First-principles data

When Br atom loss from gas-phase CoBr(CO)⁻ to give Co(CO)⁻ is calculated with ωB97M-V//ωB97X-D3(BJ) (remark: not checked against measurements; unsure, as CCSD(T) disagrees; spin-contaminated), the E_diss at 0 K is 5.15 eV.
We ran PBE0-D3(BJ)//ωB97X-D3(BJ) on H⁻ production by DEA to gas-phase TiH2F2 with TiHF2 as the neutral fragment (remark: not checked against measurements) and found that its thermochemical threshold at 0 K is 1.69 eV.
When CH3CH* → CH3* + CH* on Al-terminated RuAl(100) is calculated with optB88-vdW//rev-vdW-DF2 (remark: the same calculation in rev-vdW-DF2 missed its lab check), the activation energy (Ea) relative to the adsorbed reactant state is 1.59 eV.
We ran LAK on r²SCAN geometries on a Zn atom (bonded to 5 O; 2.50 Å from the defect) at interstitial H (charge +1; as a hydroxyl; nearest metals Ga at 2.3 Å, Ga at 2.3 Å, Zn at 2.4 Å, Zn at 2.5 Å and In at 2.6 Å) in amorphous oxide with a metal composition of In:Ga:Zn = 2:2:1 (remark: such values missed their lab check; a learned potential made the glass; includes a lasting rearrangement of the glass) and found that its ⁶⁷Zn quadrupolar coupling constant C_Q is -22.8 MHz.
When the reaction Si-C + H2O → Si-OH + H-C of one molecule with one Si-C bond in amorphous hydrogenated silicon carbonitride (a-SiCN:H) containing 39 at.% hydrogen (Si36N22C28H54 model) (representative scissile bond of 1.9 Å, attacked Si center bearing 1 N and 3 C, departing C bearing 1 H and 3 Si, angled 104°, 110° and 121° from that bond) is calculated with rev-vdW-DF2 on r²SCAN+rVV10 geometries (remark: barely checked against measurements; the glass is a bond-switching model; probably about 0.2 eV too low, to judge by coupled cluster on molecules), the ETS (vs. free gas + empty glass) is 2.10 eV and the E_act with respect to the molecule's most favorable state next to the bond is 2.02 eV.
When dicarbonyl(cyclopentadienyl)cobalt adsorbed on a full inhibitor layer of butanethiol (bound by BuSH → C4H9S* + ½ H2; 5.7 per nm²), less one molecule per cell, on bare ruthenium(0001) (lateral cell area: 1.57 nm²) is calculated with rev-vdW-DF2//r²SCAN+rVV10 (remark: not checked against measurements; it binds more strongly between the inhibitors), the adsorption energy for molecular (undissociated) adsorption, negative if favourable is -0.41 eV.
When the reaction O-H* + (O)2Hf(C5H5)(NMe2)* → (O)3Hf(C5H5)* + HNMe2 (later ligand exchange; following O-H* + HfCp(NMe2)3 → O-Hf(C5H5)(NMe2)2* + HNMe2 and then O-H* + O-Hf(C5H5)(NMe2)2* → (O)2Hf(C5H5)(NMe2)* + HNMe2; the grafted Hf is bonded to three O of the surface) on m-HfO2(-111) surface with mixed hydroxylation, 2.3 bridging and 2.3 terminal OH per nm² (1.31 nm² slab cell) is calculated with r²SCAN+rVV10, the Bader charge of the reacting O atom at the transition state is -1.29 e, the Bader charge of the reacting H atom at the transition state is 0.56 e and the Bader charge of the reacting N atom at the transition state is -1.21 e.
We ran ωB97M(2)//PBE0-D3(BJ) on the gas-phase reaction NbCl5 + NH3 → NbCl4(NH2) + HCl (remark: not checked against measurements) and found that its ΔH_298K for the reaction is 16.0 kJ mol⁻¹.